Computed values

Calculations on TiNbMoCo (No. 216) with MACE-MPA-0 (machine-learned potential) yield a mean atomic volume of 15 Å³/atom.
With PBEsol, we obtain for a neutral aluminum monovacancy (V_{Al}) in Ti₂Cu₃Al (No. 194) (36-site supercell, all Δμ = 0 relative to the elemental phases) a defect formation energy of 3.0 eV.